Calculated properties

| Formula | Symmetry | Theory | Cell volume per atom [A^3/atom] |
|---|---|---|---|
| Cu3POSe3 | Cm, No. 8 | DFT-r2SCAN | 18.9 |
| Au3ScO6 | P-1, No. 2 | DFT-r2SCAN | 13.5 |
| L12 Mn3Ge | Pm-3m, No. 221 | DFT-r2SCAN | 13.8 |
| Mn2Co21B6 | Fm-3m, No. 225 | DFT-r2SCAN | 9.7 |